{"compound": "orthorhombic TiMoTe₄", "space_group": "#59", "method": "rVV10", "N(E) within ~0.4 eV of E_F [states/eV per atom]": 0.767, "G_VRH [GPa]": 18.54, "aggregate Young's modulus Y (VRH) [GPa]": 47.89, "Voigt-Reuss-Hill Poisson ratio ν_VRH": 0.292}
{"compound": "tetragonal B₂PAs", "space_group": "#122", "method": "GLLB-SC", "theoretical bandgap [eV]": 1.74}
{"compound": "AuC2N3", "space_group": "Cmcm", "system": "+2.4% biaxial strain in the (001) plane, other dimensions held", "method": "rVV10", "E_strain [meV per atom]": 1.882, "mean in-plane stress σ_∥ (positive = tensile) [GPa]": 0.814}
{"compound": "Cr2WNi9", "space_group": "P-3m1", "method": "MACE-MPA-0 (machine-learned potential)", "K_0 [GPa]": 199}